Computed values

With PBEsol on HSE06 geometries, we obtain for Ge on Si's site next to interstitial H in alpha-quartz SiO2 (space group P3221) (charge 0, spin 1/2, about C1 symmetry, nucleus: Si with 4 O at 1.60 to 1.61 Å, 3.21 Å from the atom with the most spin) (remark: this charge is never the stable one; the isotropic part lacks core polarization) an isotropic ²⁹Si hyperfine parameter A_iso of -17.5 MHz and an anisotropic part b of the silicon-29 hyperfine interaction (where A∥ = a + 2b) of -1.73 MHz.

With r2SCAN on HSE06 geometries, we obtain for C on Si's site in beta-Si3N4 (space group P63/m) (charge +1, spin 1/2, about Cs symmetry, nucleus: Si with 4 N at 1.73 to 1.75 Å, 3.35 Å from the atom with the most spin, mean of 2 alike) (remark: the isotropic part lacks core polarization) an isotropic ²⁹Si hyperfine parameter A_iso of 3.29 MHz and an anisotropic part b of the silicon-29 hyperfine interaction (where A∥ = a + 2b) of -0.62 MHz.

With HSE06 hybrid DFT, we obtain for Ge on Si's site next to a vacancy of Si in diamond cubic Si (space group Fd-3m) (charge -1, spin 3/2, about C3v symmetry, nucleus: Si with 4 Si at 2.36 to 2.37 Å, 3.94 Å from the atom with the most spin, mean of 3 alike) (remark: the ground state is unsure; the isotropic part lacks core polarization) an isotropic ²⁹Si hyperfine parameter A_iso of -8.99 MHz and an anisotropic part b of the silicon-29 hyperfine interaction (where A∥ = a + 2b) of -1.45 MHz.

With HSE06 hybrid DFT, we obtain for the V_Si–Hᵢ complex in 3C-SiC (3C polytype, charge -1, spin 1, about C3v symmetry, nucleus: Si with 4 C at 1.88 to 1.89 Å, 4.65 Å from the atom with the most spin, mean of 6 alike) (remark: the isotropic part lacks core polarization) an isotropic ²⁹Si hyperfine parameter A_iso of -1.42 MHz and an anisotropic part b of the silicon-29 hyperfine interaction (where A∥ = a + 2b) of -0.43 MHz.